First-principles data

a-Al<sub>2</sub>O<sub>3</sub>-coated a-InGaZn<sub>4</sub>O<sub>7</sub>, Zn atom (bonded to 3 O at 1.84 to 1.95 Å; 1.8 Å from the defect's centre; 1.6 Å into the amorphous InGaZn4O7 from the interface) at an O vacancy with added 2 H (charge +4; 0.1 Å into the amorphous InGaZn4O7 from the interface) in a stack | r2SCAN ΔSCF on HSE06 geometries (remark: atoms' shifts narrowly missed their lab check; one small model of the interface; includes a wider rearrangement of the stack; the passivant doesn't stay bonded at the defect) | Zn 2p BE shift vs. the same atom without the defect: 1.86 eV
O vacancy near the interface of SiO<sub>2</sub> on Si<sub>0.75</sub>Ge<sub>0.25</sub>(001) at the in-plane lattice constant of Si, 0.9 Å into the Si0.75Ge0.25 from interface 1, total charge 0, reaction: Si-Si + HF → Si-F + H-Si | hybrid DFT (HSE06) (remark: one path at one site in one model; not checked against measurements) | reverse barrier: 2.38 eV
diffusion of the Ir vacancy along the coincidence interface of IrAl(110) with Ta-terminated WC-type TaN(0001), coincidence-site match of 9:16 surface cells, θ = 5.9°, TaN strain -0.4%, -4.2% | RPBE (remark: the same calculation in r2SCAN missed its lab check; an idealized interface) | barrier height for diffusive migration along [001]: 3.27 eV | barrier height for diffusive migration along [1-10]: 3.27 eV | lowest-direction migration energy relative to bulk: -0.97 eV | migration barrier in the easiest direction minus the bulk's, plus the segregation energy: -0.19 eV
one Sr atom on free-standing monolayer 1H-MoS2 with two S vacancies, one in each face and as close as they can be, where it lands, in a periodic sheet of 79 atoms | r2SCAN+rVV10 | E<sub>HOMO</sub> vs. vacuum level on the side with the atom: -4.49 eV | ε<sub>LUMO</sub> relative to E<sub>vac</sub> on the atom's side: -3.74 eV
t-HfO<sub>2</sub> (100) slab in vacuum (P42/nmc, 4 cation layers), bare slab, Miller indices for a 3.6 × 3.6 × 5.2 Å cell | HSE06 on r2SCAN+rVV10 geometries (remark: not checked against measurements) | total energy of the corresponding bulk phase relative to the bulk m-phase (P21/c): 154.7 meV per cation
gas-phase dissociative electron attachment e⁻ + Ru(allyl)2(cod) → Ru(allyl)(cod) + allyl⁻, cod: 1,5-cyclooctadiene | ωB97M-V//ωB97X-D3(BJ) (remark: not checked against measurements) | thermodynamic threshold (T = 0 K): 1.97 eV
SiCl<sub>3</sub>I* → SiCl<sub>3</sub>* + I* on Ni/Si-terminated NiSi(111) | harmonic transition-state theory on RPBE//rev-vdW-DF2 | log10(k<sub>rev</sub>/s⁻¹) at 300 °C, per site at unit coverages: -5.7 | log10 of the reaction probability per incident gas molecule at 300 °C: -12.1
melt-quenched amorphous InGaZnO<sub>4</sub> (quench rate 270 K/ps), Ga atom (bonded to 5 O at 1.88 to 2.00 Å), pristine structure from quench run 7 | DFT (r2SCAN) (remark: such values missed their lab check; a learned potential made the glass; the sign means little, as η is near 1) | C_Q (e²qQ/h) of ⁷¹Ga: -17.0 MHz | electric field gradient asymmetry parameter: 0.97